Computed values

Formula  Theory  Remark  Result
single nickel atom on the (110) face of silver  transition-state theory on RPBE with r2SCAN+rVV10's prefactor  the same calculation in r2SCAN+rVV10 missed its lab check on barriers; the adatom is metastable, as it's lower once it enters or rearranges the surface  rate per path of hopping in the second easiest direction (25 °C) 3.3e-08 s⁻¹; rate per path of hopping in the second easiest direction (100 °C) 0.00035 s⁻¹; rate per path of hopping in the second easiest direction (250 °C) 13 s⁻¹; rate per path of hopping in the second easiest direction (400 °C) 4700 s⁻¹
single sodium atom on the (100) face of tungsten  transition-state theory on RPBE with r2SCAN+rVV10's prefactor  the same calculation in r2SCAN+rVV10 missed its lab check on barriers  rate per path of hopping in the second easiest direction (25 °C) 7.3e+09 s⁻¹; rate per path of hopping in the second easiest direction (100 °C) 2.3e+10 s⁻¹; rate per path of hopping in the second easiest direction (250 °C) 8.3e+10 s⁻¹
single adsorbed platinum atom on (110)-oriented copper strained 3% in biaxial tension  transition-state theory on RPBE with r2SCAN+rVV10's prefactor  not checked against measurements; the adatom is metastable, as it's lower once it enters or rearranges the surface  rate per path of hopping in the second easiest direction (25 °C) 8.6e-15 s⁻¹; rate per path of hopping in the second easiest direction (100 °C) 1.6e-09 s⁻¹; rate per path of hopping in the second easiest direction (250 °C) 0.0017 s⁻¹; rate per path of hopping in the second easiest direction (400 °C) 3.7 s⁻¹